Q: What does TASK give for RbVS2 (R-3m)?
A: The calculated bandgap is 0.00 eV.

Task: estimate the DSH result for Zr₂N₂O (I4/mmm) (under biaxial strain of +3% in the (100) plane, other dimensions fixed).
Answer: calculated bandgap 3.38 eV